{"compound": "ThCo2Al5 intermetallic", "space_group": "Immm", "system": "(121) slab, NSP calculation", "method": "r2SCAN", "surface energy [J/m2]": 1.7}
{"compound": "CaGeO3", "space_group": "I41/a", "system": "(001) slab", "method": "r2SCAN", "remark": "may be polar", "surface energy [J/m2]": 1.4}
{"compound": "Ta2PtBe2 intermetallic", "space_group": "P4/mbm", "system": "(100) slab", "method": "r2SCAN", "surface energy [J/m2]": 3.3}
{"compound": "Sm3Au3Bi4", "space_group": "I-43d", "system": "(310) surface", "method": "r²SCAN+rVV10", "remark": "may be polar", "surface energy [J/m2]": 1.1}
{"compound": "HfGe2O6", "space_group": "Pbcn", "system": "(110) surface", "method": "r2SCAN", "surface energy [J/m2]": 1.3}
{"compound": "BaPt4As6", "space_group": "C2/c", "system": "(001) surface", "method": "r2SCAN", "remark": "may be polar", "surface energy [J/m2]": 1.1}
{"compound": "Sc2Ta3Ge4 (scandium tantalum germanide)", "space_group": "P21/c", "system": "(100) slab", "method": "r2SCAN", "surface energy [J/m2]": 1.2}
{"compound": "SnIrSe (tin iridium selenide)", "space_group": "P21", "system": "(001) slab", "method": "r2SCAN", "remark": "may be polar", "surface energy [J/m2]": 1.0}
{"compound": "Y2Be2GeO7", "space_group": "P-421m", "system": "(100) slab", "method": "r2SCAN", "surface energy [J/m2]": 1.3}
{"compound": "Li2RhGa", "space_group": "F-43m", "system": "(111) surface", "method": "r2SCAN", "surface energy [J/m2]": 0.9}
{"compound": "In2AsSe", "space_group": "P4/mmm", "system": "(100) slab", "method": "r2SCAN", "surface energy [J/m2]": 0.5}
{"compound": "Sc4SbTe4", "space_group": "C2/m", "system": "(201) slab", "method": "r²SCAN+rVV10", "surface energy [J/m2]": 0.6}
{"compound": "PrNi4B (praseodymium nickel boride)", "space_group": "P6/mmm", "system": "(11-22) slab, NSP calculation", "method": "RPBE", "surface energy [J/m2]": 1.5}
{"compound": "Ca3Pd4Si4 (calcium palladium silicide)", "space_group": "Immm", "system": "(011) slab", "method": "r2SCAN", "surface energy [J/m2]": 1.1}
{"compound": "Ag16Mg7HgGe8O32", "space_group": "I-4", "system": "(110) slab", "method": "r2SCAN", "remark": "may be polar", "surface energy [J/m2]": 1.1}
{"compound": "Co16GeSi15", "space_group": "Fm-3m", "system": "(111) surface", "method": "r2SCAN", "surface energy [J/m2]": 1.3}
{"compound": "RbSr(CO3)F", "space_group": "P-6m2", "system": "(0001) slab", "method": "r2SCAN", "surface energy [J/m2]": 0.4}
{"compound": "Ba5Ga4Se10 (barium gallium selenide)", "space_group": "Fmm2", "system": "(110) slab", "method": "r2SCAN", "surface energy [J/m2]": 0.4}
{"compound": "Ti2AuBe2", "space_group": "P4/mbm", "system": "(201) surface", "method": "r2SCAN", "surface energy [J/m2]": 2.4}
{"compound": "La4In2O (lanthanum indium oxide)", "space_group": "I4/mmm", "system": "(001) slab", "method": "r²SCAN+rVV10", "surface energy [J/m2]": 0.7}
{"compound": "Fe8Ga", "space_group": "I4/mmm", "system": "(001) surface", "method": "r2SCAN", "surface energy [J/m2]": 2.2}
{"compound": "Nb5Ge", "space_group": "Cmmm", "system": "(131) surface", "method": "r2SCAN", "surface energy [J/m2]": 2.1}
{"compound": "Pr2Ir3Al intermetallic", "space_group": "P63/mmc", "system": "(0001) slab", "method": "r2SCAN", "surface energy [J/m2]": 1.6}
{"compound": "TmRuZn intermetallic", "space_group": "Pnma", "system": "(102) slab", "method": "r2SCAN", "surface energy [J/m2]": 1.5}
{"compound": "ZrNb3N4 (zirconium niobium nitride)", "space_group": "P-6m2", "system": "(40-41) slab", "method": "r2SCAN", "surface energy [J/m2]": 2.5}
{"compound": "GeSi15F64", "space_group": "P-43m", "system": "(110) slab", "method": "r2SCAN", "surface energy [J/m2]": 0.0}
{"compound": "In31WTe16S32", "space_group": "Cm", "system": "(110) slab", "method": "r²SCAN+rVV10", "surface energy [J/m2]": 0.5}
{"compound": "Hf4Bi3Te (hafnium bismuth telluride)", "space_group": "Pmmn", "system": "(001) slab", "method": "r²SCAN+rVV10", "surface energy [J/m2]": 0.3}
{"compound": "SrYCl5", "space_group": "C2/c", "system": "(100) surface", "method": "r2SCAN", "surface energy [J/m2]": 0.2}
{"compound": "CaLaMnNbO6", "space_group": "Pc", "system": "(011) surface", "method": "r2SCAN", "remark": "may be polar", "surface energy [J/m2]": 1.2}
{"compound": "Nb2MoO8 (niobium molybdenum oxide)", "space_group": "P1", "system": "(01-1) slab", "method": "r2SCAN", "remark": "perhaps lowered by a distortion", "surface energy [J/m2]": 0.8}
{"compound": "ZrRh", "space_group": "Pm-3m", "system": "(221) surface", "method": "r2SCAN", "surface energy [J/m2]": 1.6}